r2SCAN+SOC predicts that a neutral vacancy on the S sublattice (site 3 of 3) in Ta$_{4}$MoS$_{3}$Se$_{7}$ (No. 160) (45-site supercell) has a density of states within about 0.4 eV of the Fermi level of 0.468 states/eV per atom.
HSE12 gives SrPt$_{2}$Zn$_{3}$ (No. 191) a density of states within about 0.4 eV of the Fermi level of 0.295 states/eV per atom.
GGA-PBEsol gives a neutral Sc-on-Fe antisite defect in ScFe$_{4}$Al$_{8}$ (No. 139) (26-site supercell) a density of states within about 0.4 eV of the Fermi level of 0.580 states/eV per atom, a spin polarisation near the Fermi level of -12.30 %, a net spin moment of the cell of 6.682 μB and a largest spin moment on one atom of 1.369 μB.
GGA-PBEsol predicts that a neutral N interstitial in hP16-WB3 (P63/mmc) (48-atom cell) has a density of states within about 0.4 eV of the Fermi level of 0.159 states/eV per atom.
r2SCAN meta-GGA gives a neutral Fe vacancy in Nb2FeB2 (P4/mbm) (30-atom cell) a density of states within about 0.4 eV of the Fermi level of 0.396 states/eV per atom, a spin polarisation near the Fermi level of 19.81 %, a net spin moment of the cell of 9.781 μB and a largest spin moment on one atom of 2.189 μB.
GGA-PBEsol predicts that ZrPd$_{2}$Si$_{2}$ (No. 139) has a density of states within about 0.4 eV of the Fermi level of 0.515 states/eV per atom.
HSE06 hybrid DFT gives the neutral Pt self-interstitial in Pt$_{3}$In$_{4}$ (No. 166) (28-site supercell) a density of states within about 0.4 eV of the Fermi level of 0.356 states/eV per atom.
DFT-LDA predicts that I at the Te position in Nb$_{2}$Te (No. 129) (on 1 of 8 sublattice sites) has a density of states within about 0.4 eV of the Fermi level of 0.713 states/eV per atom.
r2SCAN meta-GGA predicts that a neutral Y interstitial in Y8Ni (P-62m) (27-atom cell) has a density of states within about 0.4 eV of the Fermi level of 1.145 states/eV per atom.
r2SCAN meta-GGA gives Co substituting for Ru in RuIr3 (P63/mmc) (1 in 6) a density of states within about 0.4 eV of the Fermi level of 1.045 states/eV per atom, a spin polarisation near the Fermi level of -1.89 %, a net spin moment of the cell of 3.034 μB and a largest spin moment on one atom of 2.151 μB.
GGA-PBEsol gives a neutral vacancy on the Fe sublattice (next to 4 Fe and 8 Ni) in Fe$_{3}$PtNi$_{4}$ (No. 139) (32-site supercell) a density of states within about 0.4 eV of the Fermi level of 0.821 states/eV per atom, a spin polarisation near the Fermi level of -52.09 %, a net spin moment of the cell of 43.09 μB and a largest spin moment on one atom of 2.924 μB.
r2SCAN+rVV10 gives Ni at the Al position (next to 10 Al) in LaMnAl$_{11}$ (No. 2) (on 1 of 22 sublattice sites) a density of states within about 0.4 eV of the Fermi level of 0.419 states/eV per atom.